Simulation summary

triclinic SbBr2Cl9 (space group P-1, No. 2) was studied in diffusion Monte Carlo on cohesion (with LDA's fixed nodes), where its E_coh (DMC) equals 1.83 eV per atom.
Within diffusion Monte Carlo on cohesion (with LDA's fixed nodes), monoclinic SbO5P (space group C2/c, No. 15) is found to have an E_coh (DMC) of 4.82 eV per atom.
Within diffusion Monte Carlo on cohesion (with LDA's fixed nodes), Rb8C2I3Br3 (space group R-3m) is found to have an E_coh (DMC) of 3.21 eV per atom.
orthorhombic B3AsP2 (space group Imm2, No. 44) was studied in diffusion Monte Carlo on cohesion (with LDA's fixed nodes), where its E_coh (DMC) equals 5.02 eV per atom.
orthorhombic Be2LiBO4 (space group Pmn21, No. 31) was studied in diffusion Monte Carlo on cohesion (with LDA's fixed nodes), where its E_coh (DMC) equals 6.03 eV per atom.
anti-Ruddlesden–Popper Ca4As2O (space group I4/mmm, No. 139) was studied in diffusion Monte Carlo on cohesion (with LDA's fixed nodes), where its E_coh (DMC) equals 4.20 eV per atom.
tetragonal ZnMg3O4 (space group I4/mmm, No. 139) was studied in diffusion Monte Carlo on cohesion (with LDA's fixed nodes), where its E_coh (DMC) equals 4.74 eV per atom.
Within diffusion Monte Carlo on cohesion (with LDA's fixed nodes), monoclinic NaC2O2 (space group P21/c, No. 14) is found to have an E_coh (DMC) of 5.38 eV per atom.
NaBe2BC2 (space group Pnma) was studied in diffusion Monte Carlo on cohesion (with LDA's fixed nodes), where its E_coh (DMC) equals 4.91 eV per atom.
SiB2CS2 (space group R3m) was studied in diffusion Monte Carlo on cohesion (with LDA's fixed nodes), where its E_coh (DMC) equals 5.46 eV per atom.
Within diffusion Monte Carlo on cohesion (with LDA's fixed nodes), orthorhombic MgB2O4 (space group Pccn, No. 56) is found to have an E_coh (DMC) of 6.34 eV per atom.
orthorhombic MgBaK2I6 (space group Cmc21, No. 36) was studied in diffusion Monte Carlo on cohesion (with LDA's fixed nodes), where its E_coh (DMC) equals 3.02 eV per atom.
orthorhombic B6As (space group Pmna, No. 53) was studied in diffusion Monte Carlo on cohesion (with LDA's fixed nodes), where its E_coh (DMC) equals 5.62 eV per atom.
Within diffusion Monte Carlo on cohesion (with LDA's fixed nodes), tetragonal KClF4 (space group I4/mcm, No. 140) is found to have an E_coh (DMC) of 2.28 eV per atom.
Within diffusion Monte Carlo on cohesion (with LDA's fixed nodes), trigonal MgIBr (space group P3m1, No. 156) is found to have an E_coh (DMC) of 2.92 eV per atom.
tetragonal AlPO4 (space group I-4, No. 82) was studied in diffusion Monte Carlo on cohesion (with LDA's fixed nodes), where its E_coh (DMC) equals 5.90 eV per atom.
tetragonal Li4TeO5 (space group I4/m, No. 87) was studied in diffusion Monte Carlo on cohesion (with LDA's fixed nodes), where its E_coh (DMC) equals 4.07 eV per atom.
Within diffusion Monte Carlo on cohesion (with LDA's fixed nodes), MoB2O6 (space group Cm) is found to have an E_coh (DMC) of 6.01 eV per atom.
Within diffusion Monte Carlo on cohesion (with LDA's fixed nodes), monoclinic K3BI6 (space group C2/m, No. 12) is found to have an E_coh (DMC) of 2.70 eV per atom.
BC8N (space group Cc) was studied in diffusion Monte Carlo on cohesion (with LDA's fixed nodes), where its E_coh (DMC) equals 7.40 eV per atom.
triclinic Zr5Y2O10N2 (space group P-1, No. 2) was studied in diffusion Monte Carlo on cohesion (with LDA's fixed nodes), where its E_coh (DMC) equals 7.52 eV per atom.
Within diffusion Monte Carlo on cohesion (with LDA's fixed nodes), hexagonal BeBaSiO4 (space group P63, No. 173) is found to have an E_coh (DMC) of 6.28 eV per atom.
rock-salt CaSe (space group Fm-3m) was studied in diffusion Monte Carlo on cohesion (with LDA's fixed nodes), where its E_coh (DMC) equals 4.55 eV per atom. Experimentally, it has a cohesive energy of 191 kcal/mol (298 K).
Within diffusion Monte Carlo on cohesion (with LDA's fixed nodes), triclinic ZrHPO4F2 (space group P-1, No. 2) is found to have an E_coh (DMC) of 5.57 eV per atom.
SrI2 (space group P-3m1) was studied in diffusion Monte Carlo on cohesion (with LDA's fixed nodes), where its E_coh (DMC) equals 3.46 eV per atom. In the lab, SrI2 (Pbca) shows a cohesive energy of 225.5 kcal/mol (experimental atomization energy per formula unit).
o-SiP was studied in diffusion Monte Carlo on cohesion (with LDA's fixed nodes), where its E_coh (DMC) equals 4.17 eV per atom.
hexagonal AlSi2C2N (space group P63mc, No. 186) was studied in diffusion Monte Carlo on cohesion (with LDA's fixed nodes), where its E_coh (DMC) equals 6.28 eV per atom.
Within diffusion Monte Carlo on cohesion (with LDA's fixed nodes), monoclinic SrSiN2 (space group P21/c, No. 14) is found to have an E_coh (DMC) of 5.39 eV per atom.
Within diffusion Monte Carlo on cohesion (with LDA's fixed nodes), monoclinic SiB5C (space group Cm, No. 8) is found to have an E_coh (DMC) of 6.05 eV per atom.
tetragonal K3BAs2 (space group P42/mnm, No. 136) was studied in diffusion Monte Carlo on cohesion (with LDA's fixed nodes), where its E_coh (DMC) equals 2.79 eV per atom.
Within diffusion Monte Carlo on cohesion (with LDA's fixed nodes), trigonal Al2Be3C3 (space group P3m1, No. 156) is found to have an E_coh (DMC) of 5.19 eV per atom.
tetragonal Ca2Ba2Sb2O (space group I4/mmm, No. 139) was studied in diffusion Monte Carlo on cohesion (with LDA's fixed nodes), where its E_coh (DMC) equals 4.09 eV per atom.